crystal; space group; case; theory; calculated band gap [eV]
Y2PtSi; -; thin (001)-oriented layer, ≈7-Å-thick layer, indices in the ordered crystal's lattice basis; HSE06; 0.00
MgCdZn2TeSe3; Pm; -; evGW0@PBEsol; 1.25
HfZr5Fe8In2; C2/m; -; r2SCAN; 0.00
Nb3VN4(11-20) surface; P3m1; thickness t = 7.8 Å; HSE06; 0.00
Cs2Li2TiSe4; C222; -; r²SCANh; 2.93
CsRbH2Cl4(100) surface; I422; thickness t = 3.6 Å; HISS+SOC; 6.94
LaLuAl2O6; P4/mmm; -; MS1; 3.64
BaMgAsF; P4/nmm; -; N12-SX; 1.98